First-principles data

amorphous InGaZnO4 with a low mass density of 5.24 g cm⁻³, O atom (bonded to 1 In, 1 Ga and 1 Zn; 3.22 Å from the defect) at an O vacancy (charge +2; the missing O was bonded to 2 Ga and 1 Zn; nearest metals Ga at 2.3 Å, Ga at 2.8 Å, Zn at 3.4 Å and In at 4.0 Å) by LAK on r2SCAN geometries (remark: such values missed their lab check; a learned potential made the glass) → electric quadrupole coupling constant C_Q of the O-17 nucleus 4.09 MHz